Simulation summary

formula	space group	system	method	remark	result
SrRuO3/t-PbTiO3 (P4mm)/SrRuO3 (001) junction with SrO-terminated electrodes at zero bias (short circuit)	-	17 cation planes thick, ending in TiO2, cubic perovskite SrRuO3 strained to fit the film, abrupt single-domain model, with Zr in place of all the outermost cations at its top interface, polarized toward the top interface	r²SCAN+rVV10	the same calculation in HSE06 missed its lab check; sensitive to spin; a band edge is near the Fermi level in r2SCAN+rVV10, so carriers may spill into the film	electron barrier (interface that the polarization points away from) 1.78 eV; electron barrier (interface that the polarization points toward) 0.26 eV; hole barrier (interface that the polarization points away from) 0.19 eV; hole barrier (interface that the polarization points toward) 1.71 eV
amorphous InGaZnO4 of low density (5.53 g/cm³)	-	Zn atom (neighbours O at 1.84 and 1.86 Å; nearest metal Ga at 2.56 Å; 1.8 Å from the defect) at an O vacancy (charge +1; the missing O was bonded to 2 Ga and 2 Zn; nearest metals Zn at 1.8 Å, Ga at 2.1 Å, Ga at 2.4 Å, Zn at 2.6 Å and Ga at 3.1 Å)	r²SCAN	not checked against measurements; a learned potential made the glass; the isotropic part lacks core polarization; this form is never the stable one in HSE06	isotropic ⁶⁷Zn hyperfine coupling 182 MHz; principal ⁶⁷Zn hyperfine value (smallest in size) 165 MHz; principal ⁶⁷Zn hyperfine value (middle in size) 177 MHz; principal ⁶⁷Zn hyperfine value (largest in size) 204 MHz
Cd adatom on freestanding O-doped divacancy graphene with 4 O atoms substituted at the vacancy edge	-	-	RPBE on r²SCAN+rVV10 geometries	the same calculation in r2SCAN+rVV10 missed its lab check	binding energy (at its deepest site, against the free atom, positive if bound) -0.17 eV; energy relative to the free atom (at the transition state for passing through) 3.08 eV; energy relative to an adatom on the pristine sheet (at its deepest site) 0.05 eV; energy relative to an adatom on the pristine sheet (at the transition state for passing through) 2.96 eV
gas-phase electron-impact dissociative ionization SiF(NH2)2 + e⁻ → NH2⁺ + SiF(NH2) + 2e⁻	-	-	ωB97M-V//ωB97X-D3(BJ)	not checked against measurements	thermochemical threshold energy at 0 K 13.44 eV
elementary step CHCC(C)CC* + * → CCCC* + CHC* on Ru(10-11)	-	-	RPBE//rev-vdW-DF2	-	activation barrier from the adsorbed reactant 1.05 eV
TiAl	P4/mmm	F at an interstitial site, P_HF = P_H2 = 1 bar, solid solution only, compounds not considered	PBEsol on rescaled r²SCAN geometries	not checked against measurements; run without spin, though r2SCAN would give the crystal moments	log10 of the solubility in F atoms per host atom (100 °C) -16.2; log10 of the solubility in F atoms per host atom (400 °C) -11.1; log10 of the solubility in F atoms per host atom (800 °C) -8.6
regular Ga-O bonding site near the all-amorphous interface of Al2O3 on InGaZnO4	-	2.3 Å into the amorphous InGaZnO4 from interface 1, total charge 0, reaction: among the atoms of Ga-O + H2, a step that breaks Ga-O, In-O, In-O, In-O, Zn-O, Zn-O, Zn-O, O-Al and H-H and forms In-O, In-O, Zn-O, Zn-H, Zn-O, O-H and O-Al	HISS	one path at one site in one model; may include a change elsewhere in the stack; not checked against measurements	energy of the initial state relative to the neutral site alone and H2 in the gas 0.49 eV; energy of the final state relative to the neutral site alone and H2 in the gas 0.89 eV
defect complex of Al_Zn and H near the interface of amorphous Al2O3 on amorphous InGaZn4O7	-	6.7 Å into the a-InGaZn4O7 from interface 1	HSE06	one site in one model; shallow levels aren't counted	stable charge across the gap of amorphous InGaZn4O7 2 e
Cl⁻ + ZrCl(NH2)2 dissociation channel of isolated ZrCl2(NH2)2⁻	-	-	ωB97M-V//ωB97X-D3(BJ)	not checked against measurements	dissociation energy at 0 K 2.03 eV
dimer-reconstructed Si(100)-(2×1) surface with each dimer atom capped by one H	-	etch step (*Si)2(*SiH)GeF + HF(g) → (*Si)(*SiH)GeF2 + *SiH (HF breaking the Ge-Si back bond; Ge in place of the reacting Si atom), lateral cell area of 1.18 nm²	ωB97M-V//r²SCAN+rVV10	not checked against measurements	adsorption energy before reaction (negative if bound) -0.54 eV; reaction energy (from the separated reactants to the product) -0.04 eV
gas-phase bond fission of CH2NH2 yielding NH2CH + H	-	parent molecule: aminomethyl radical	ωB97M-V//ωB97X-D3(BJ)	not checked against measurements	bond dissociation energy at 0 K 3.07 eV
the reaction CH3CH* → CH3* + CH* on Ru/Si-terminated CsCl-type RuSi(110)	-	-	optB88-vdW//rev-vdW-DF2	the same calculation in rev-vdW-DF2 missed its lab check	activation barrier from the adsorbed reactant 1.12 eV
clean α-Al2O3(0001) surface	-	ordered monolayer of the carboxylic acid C13H26O2 (R-COOH → RCOO* + H*, R = dodecyl, H* on a surface anion), 2.56 molecules/nm², 1 per cell	r²SCAN+rVV10 on rev-vdW-DF2 geometries	this kind of calculation missed its lab check; such changes were mostly too negative	change in work function on coating (the step in the vacuum level, with no band bending) -0.19 eV
C	Fd-3m	Al on C's site, net spin 1 μB at charge 0 and 0 μB at charge -1	HISS + one-dimensional multiphonon theory with HSE06 coupling	from an extrapolated curve; other routes probably dominate; such values missed their lab check badly, and real capture can be far faster	direct multiphonon capture cross-section at 300 K (hole capture at charge -1) 2.5e-15 cm²
YNiAl4	Cmcm	r²SCAN geometry, a < c < b setting	r²SCAN + Boltzmann transport with a constant mean free path	not checked against measurements	transverse orbital magnetoresistance Δρ/ρ (averaged over three axes, with field times mean free path at 100 T nm) 2.0 %; transverse orbital magnetoresistance Δρ/ρ (averaged over three axes, with field times mean free path at 1000 T nm) 48 %; longitudinal orbital magnetoresistance Δρ/ρ (averaged over three axes, with field times mean free path at 100 T nm) 1.2 %; longitudinal orbital magnetoresistance Δρ/ρ (averaged over three axes, with field times mean free path at 1000 T nm) 20 %
the gas-phase reaction HfI4 + HOSiH2OSiH2OH → Hf(OSiH2OSiH2OH)I3 + HI	-	second reactant: a molecular model of a pair of neighbouring silanols; surface modeled: silica	PW6B95-D3(BJ)//ωB97X-D3(BJ)	not checked against measurements; a proton relay through the neighboring OH wasn't searched, and can be far lower; another of the model's groups binds in the highest saddle, which may lie too low	activation enthalpy at 298 K (from separated reactants, singlet path) -62.2 kJ/mol
gas-phase dissociative electron attachment e⁻ + TaCl3(NEtMe) → TaCl3 + NEtMe⁻	-	-	B2GP-PLYP-D3(BJ)//ωB97X-D3(BJ)	not checked against measurements; a ground state's spin is unsure	thermochemical threshold energy at 0 K 3.42 eV
iridium in place of an tantalum atom in amorphous Ir45Ta55	-	mean of the per-site values	RPBE on r²SCAN geometries	the same calculation in r2SCAN missed its lab check; a learned potential made the glass; only 2 sites gave a value; sites were chosen for an easy hop of the host's atom	activation energy of the vacancy hop relative to Ta's own (barrier difference less binding) 0.92 eV
Cl interstitial in 10:1:1 (In:Ga:Zn) amorphous In-Ga-Zn oxide	-	E_F = E_CBM, μ = ½E(Cl2)	HISS	a learned potential made the glass; not checked against measurements	standard deviation over sites of the formation energy (charge -1) 0.45 eV
amorphous HfO2 film surface with an areal OH density of 6.7/nm²	-	reaction O-H* + HfCp2Cl2 → O-Hf(C5H5)2Cl* + HCl (HfCp2Cl2 = dichlorobis(cyclopentadienyl)hafnium) at a full inhibitor layer of acetic acid (bound by AcOH + OH* → C2H3O2* + H2O; 6.7 per nm²), less one molecule per cell,, lateral cell area: 1.19 nm²	r²SCAN+rVV10	not checked against measurements; a surface atom is drawn up, over an unknown barrier; one patch of a glass that a learned potential made	reaction energy (from the separated reactants to the adsorbed products) 0.09 eV; reaction energy (from the separated reactants to the separated products) 0.37 eV
the gas-phase ion-pair formation e⁻ + Mo(CO)5(PH3) → Mo(CO)5⁻ + PH3⁺ + e⁻	-	-	r²SCAN-D4//ωB97X-D3(BJ)	not checked against measurements	thermochemical threshold energy at 0 K 8.92 eV
gas-phase reaction La(NHMe)3 → LaH(NHMe)2 + HN=CH2	-	-	PBE0-D3(BJ)	not checked against measurements	reaction enthalpy at 298 K 213.6 kJ/mol; reaction entropy at 298 K and 1 bar 161 J/(mol K)
gaseous GaH(NH2)2	-	name: diamidohydridogallium	B2GP-PLYP-D3(BJ)//ωB97X-D3(BJ)	not checked against measurements	adiabatic ionization energy 8.89 eV
thiophene adsorbed on bare TiN(100)	-	adsorbed without dissociation, 0.86/nm²	rev-vdW-DF2	the same calculation in r2SCAN+rVV10 missed its lab check	adsorption energy (negative if bound) -0.90 eV